DFT results

HSE06 predicts that CuAg3Zn2Si2Te8 (C2, no. 5) has a calculated energy gap of 0.94 eV. HSE03 gives the (100) surface of KMnCl3 (P4/mbm) (6.9 Å film) (remark: not the ground state) a calculated energy gap of 4.15 eV. PBEsol+D3(BJ) gives AgSnBi (R-3m, no. 166) a calculated energy gap of 0.00 eV. r2SCAN gives the (001) surface of Pd8AuSn2 (Immm) (6.0 Å film) a calculated energy gap of 0.00 eV. LDA gives Ag2PdSn (P-6m2, no. 187) a calculated energy gap of 0.00 eV. HSE06 predicts that a (10-10)-oriented surface of Hf4CN3 (P-3m1, no. 164) (t_film = 13.6 Å) has a calculated energy gap of 0.00 eV. HSE06 gives a (0 1 0)-oriented surface of Ir5Pt (Cmmm, no. 65) (t_film = 17.3 Å) a calculated energy gap of 0.00 eV. HSE12s predicts that the (100) surface of Nb7Ru (I4/mmm) (6.9 Å film) has a calculated energy gap of 0.00 eV.